DFT results

* PuRh3B2 (space group P6/mmm): PBEsol magnetic moment 0.90 μB per atom
* CdHgS2 (space group P4/mmm), superlattice, 3/3 stacking: r2SCAN calculated energy band gap 0.00 eV